Calculated properties

cubic Mg2Ge, lutetium replacing magnesium, 1 of 32 replaced
functional: PBEsol
substitution energy: -0.34 eV

Sc1 Zn2 [P6_3/mmc], magnesium replacing zinc (6-fold site), 1 of 24 replaced
functional: r2SCAN
substitution energy: 0.71 eV

Hf1 Si2 [C2/c], aluminum replacing hafnium, 1 of 10 replaced
functional: PBEsol
substitution energy: 3.57 eV

O4 Sn1 Sr2 [P4_2/ncm], cadmium replacing strontium, 1 of 8 replaced
functional: LAK
remark: doubtful: it includes the strain energy of another functional's geometry
substitution energy: 3.97 eV

HgZn2O3 [Fdd2], In substituting for Zn (site 1 of 3), 1 in 8
functional: LDA
remark: doubtful: it includes the strain energy of another functional's geometry
substitution energy: -0.07 eV

Cd2 O1 S1 [Pnma], mercury replacing cadmium (4-fold site), 1 of 16 replaced
functional: r2SCAN+D4
substitution energy: 1.46 eV

Ga1 Pd2 Y3 [P4/mmm], zirconium replacing yttrium (8-fold site), 1 of 12 replaced
functional: HSE06
remark: doubtful: it includes the strain energy of another functional's geometry
substitution energy: 0.88 eV

Cs1 K1 Na2 Te2 [P4mm], arsenic replacing tellurium (site 2 of 2), 1 of 8 replaced
functional: LDA
remark: doubtful: it includes the strain energy of another functional's geometry
substitution energy: 2.62 eV

Co1 Ge2 Ir1 V2 [Pm], palladium replacing iridium (site 3 of 4), 1 of 8 replaced
functional: r2SCAN
substitution energy: 1.24 eV

chalcopyrite CdGeAs2, tellurium replacing arsenic, 1 of 16 replaced
functional: HSE06
remark: doubtful: it includes the strain energy of another functional's geometry
substitution energy: 0.85 eV

La5 Sb8 Y3 [R-3m], hafnium replacing yttrium, 1 of 6 replaced
functional: HSE06
remark: doubtful: it includes the strain energy of another functional's geometry
substitution energy: 1.79 eV

clinopyroxene MgGeO3, tin replacing germanium, 1 of 8 replaced
functional: PBEsol
substitution energy: 1.17 eV

ordered Ge0.4Si0.6 [I4_1], boron replacing silicon (next to 1 Ge and 3 Si), 1 of 24 replaced
functional: r2SCAN
substitution energy: 0.81 eV

Pd6CuIn [P4/mmm], Pt substituting for Pd (next to 2 Cu, 2 In and 8 Pd), 1 in 24
functional: r2SCAN+rVV10
substitution energy: -0.02 eV

C3 Hf2 Ti1 [P-3m1], phosphorus replacing carbon (site 3 of 4), 1 of 24 replaced
functional: LDA
remark: doubtful: it includes the strain energy of another functional's geometry
substitution energy: 0.85 eV

Mn1 Sn2 [I4/mcm], tantalum replacing tin, 1 of 16 replaced
functional: r2SCAN
remark: doubtful
substitution energy: 0.79 eV